DFT results

LaY3Se8 (Cm) by HSE (remark: doubtful: the cell and its end members may not have kept one structure) => LaSe2–YSe2 mixing energy (C2/m endmembers as reference) 7.281 meV per atom
LaYSe4 (lanthanum yttrium selenide) (C2/m, no. 12) by PET-OMAD-S+D3(BJ) (machine-learned potential) (remark: doubtful: the cell and its end members may not have kept one structure) => LaSe2–YSe2 mixing energy (C2/m endmembers as reference) 12.05 meV per atom